First-principles data

Task: estimate the DFT (r2SCAN) result for AgCu2Ni9 (C2/m).
Answer: density 9.407 g/cc, nearest-neighbor distance averaged over all atoms 2.448 Å, cell length a 4.349 Å, lattice parameter b 7.533 Å, cell parameter along the c axis 8.351 Å and ∠(a, c) of the conventional cell 100.0 deg